{"formula": "bismuth niobate", "sg": "P-1", "xc": "DFT (PBE)", "remark": "doubtful: it includes the strain energy of another functional's geometry", "formation energy from the elements [eV atom⁻¹]": -2.01}
{"formula": "Mg6GeZnSe8", "sg": "C2/m", "xc": "MACE-MPA-0 (machine-learned potential)", "formation energy from the elements [eV atom⁻¹]": -1.00}
{"formula": "Sc2FeBiO6", "sg": "R3", "xc": "DFT (PBE)", "remark": "doubtful: it includes the strain energy of another functional's geometry", "formation energy from the elements [eV atom⁻¹]": -2.36}
{"formula": "PtNi3", "sg": "Cmmm", "xc": "WC", "remark": "doubtful: it includes the strain energy of another functional's geometry", "formation energy from the elements [eV atom⁻¹]": -0.03}